First-principles data

RuCuAl4 (R-3m), Si substituting for Al (10-fold site), 1 in 16
functional: r2SCAN
density of states within about 0.4 eV of the Fermi level: 0.363 states/eV per atom

PdAu₂Cu₅ (P4/mmm), mercury atom occupying a gold lattice site (HgAu) (next to 12 Cu), 12.5% Hg doping
functional: r2SCAN
density of states within about 0.4 eV of the Fermi level: 0.264 states/eV per atom

Tl (Cmcm)
functional: PBEsol
density of states within about 0.4 eV of the Fermi level: 0.435 states/eV per atom
Drude plasma energy (mean over directions): 7.821 eV
resistivity times mean free path, ρλ (mean over directions): 10.66 10⁻¹⁶ Ω m²

CuAl₃ (C2/m), gallium atom occupying an aluminum lattice site (GaAl) (next to 8 Al and 4 Cu), 5.56% Ga doping
functional: r2SCAN
density of states within about 0.4 eV of the Fermi level: 0.324 states/eV per atom